Computed values

Within r²SCAN+rVV10, Sc4CSb2 (I4/mmm) (remark: the magnetic order is undecided) is found to have a largest atomic moment of 0.18 μB, a magnetisation of 0.10 T, a size of the spin polarisation at Fermi level of 30 % and a lead of parallel spins over the best other order of 4 meV per magnetic atom.